{"formula": "Nb3V8Mo", "sg": "P3m1", "case": "Ta substituting for Nb (next to 4 Nb and 12 V), 1 in 9", "xc": "r2SCAN+D3(BJ)-ATM", "ΔE_sub [eV]": -0.27}
{"formula": "GaAl4P2As3", "sg": "Cm", "case": "Ge substituting for Al (site 3 of 4), 1 in 12", "xc": "r2SCAN+D3(BJ)-ATM", "ΔE_sub [eV]": 2.25}
{"formula": "AlB2-type ScB2", "sg": "P6/mmm", "case": "Se substituting for B, 1 in 16", "xc": "r2SCAN+SOC", "ΔE_sub [eV]": 1.88}
{"formula": "Al₇P₆As", "sg": "Imm2", "case": "Mg dopant on an Al site (site 1 of 4), substituted fraction x = 1/14", "xc": "LDA", "remark": "doubtful: it includes the strain energy of another functional's geometry", "ΔE_sub [eV]": 1.22}
{"formula": "Ga₃NiCo₂", "sg": "P4/mmm", "case": "Cu dopant on a Co site, substituted fraction x = 1/8", "xc": "PET-OMat-S (machine-learned potential)", "ΔE_sub [eV]": 0.63}
{"formula": "Ti6Ir7Al16", "sg": "Fm-3m", "case": "As substituting for Al (13-fold site), 1 in 16", "xc": "r²SCAN", "ΔE_sub [eV]": 1.46}
{"formula": "GaInAsSb", "sg": "P4̄m2", "case": "Se dopant on an As site (next to 4 Ga), substituted fraction x = 1/8", "xc": "LDA", "remark": "doubtful: it includes the strain energy of another functional's geometry", "ΔE_sub [eV]": -0.15}
{"formula": "GaAu₂MgBa", "sg": "I4̄m2", "case": "Cd dopant on an Au site, substituted fraction x = 1/10", "xc": "AM05", "remark": "doubtful: it includes the strain energy of another functional's geometry", "ΔE_sub [eV]": 0.87}
{"formula": "tetragonal scheelite VBiO₄", "sg": "I4₁/a", "case": "As dopant on a Bi site, substituted fraction x = 1/4", "xc": "r²SCAN", "ΔE_sub [eV]": 1.41}
{"formula": "In₃Se₂S₂", "sg": "R3m", "case": "P dopant on a S site (site 1 of 2), substituted fraction x = 1/8", "xc": "r²SCAN", "ΔE_sub [eV]": 0.35}
{"formula": "SrAg2S2", "sg": "P-3m1", "case": "Na substituting for Sr, 1 in 9", "xc": "r²SCAN", "ΔE_sub [eV]": 3.20}
{"formula": "InSc₂Y₃N₆", "sg": "Cm", "case": "Pb dopant on an Y site (site 2 of 3), substituted fraction x = 1/6", "xc": "PET-OMat-S+D3(BJ) (machine-learned potential)", "ΔE_sub [eV]": 5.83}
{"formula": "Al₂VB₂O₇", "sg": "R32", "case": "Hf dopant on a vanadium site, substituted fraction x = 1/4", "xc": "r²SCAN", "ΔE_sub [eV]": 1.73}
{"formula": "MgC₂", "sg": "P4₂/mnm", "case": "Sn dopant on a Mg site, substituted fraction x = 1/8", "xc": "WC", "remark": "doubtful: it includes the strain energy of another functional's geometry", "ΔE_sub [eV]": 4.00}
{"formula": "CuAu-type InCuS₂", "case": "Co dopant on an In site, substituted fraction x = 1/8", "xc": "PET-OMat-S+D3(BJ) (machine-learned potential)", "ΔE_sub [eV]": 0.99}
{"formula": "Al₂Ru", "sg": "I4/mmm", "case": "Ag dopant on a Ru site, substituted fraction x = 1/16", "xc": "HSE", "remark": "doubtful: it includes the strain energy of another functional's geometry", "ΔE_sub [eV]": 3.63}
{"formula": "Si₇CGe₆", "sg": "R3", "case": "B dopant on a Si site (site 3 of 3), substituted fraction x = 1/14", "xc": "r²SCAN", "ΔE_sub [eV]": 0.86}
{"formula": "Zn₂Cd₄S₅Se", "sg": "P3m1", "case": "Sb dopant on a Cd site (site 1 of 4), substituted fraction x = 1/12", "xc": "r²SCAN", "ΔE_sub [eV]": 2.85}
{"formula": "SnB2O3F2", "sg": "P31m", "case": "Al substituting for Sn, 1 in 8", "xc": "HSE", "remark": "doubtful: it includes the strain energy of another functional's geometry", "ΔE_sub [eV]": -0.43}
{"formula": "zinc-blende ZnS", "case": "Ti dopant on a Zn site, substituted fraction x = 1/16", "xc": "GGA-PBEsol", "ΔE_sub [eV]": 0.56}
{"formula": "PdNb₂", "sg": "P4/nmm", "case": "Ag dopant on a Pd site, substituted fraction x = 1/8", "xc": "HSE", "remark": "doubtful: it includes the strain energy of another functional's geometry", "ΔE_sub [eV]": 1.30}
{"formula": "Ga₅PSb₄", "sg": "I4̄", "case": "Si dopant on a Ga site (next to 4 Sb), substituted fraction x = 1/20", "xc": "GGA-PBEsol", "remark": "doubtful", "ΔE_sub [eV]": 0.93}
{"formula": "CuAg₂AsO₄", "sg": "P1", "case": "H dopant on an O site (site 3 of 4), substituted fraction x = 1/16", "xc": "AM05", "remark": "doubtful: it includes the strain energy of another functional's geometry", "ΔE_sub [eV]": 1.42}
{"formula": "Zn₂Pd₉Pt", "sg": "P4/mmm", "case": "Ag dopant on a Pd site (site 1 of 4), substituted fraction x = 1/36", "xc": "MACE-MPA-0 (machine-learned potential)", "ΔE_sub [eV]": 0.15}